Computed values

Formula & Case & Functional & Remark & Effective coordination number of Ca & Largest displacement of Ca from its ideal site [Å] & Largest displacement of O from its ideal site [Å] \\
\hline
Ba-doped rock-salt CaO (8 Ba replacing Ca in 16 formula units) & one SQS supercell relaxed to zero stress, P1 symmetry & r2SCAN+rVV10 & not checked against measurements & 5.2 & 0.36 & 0.41 \\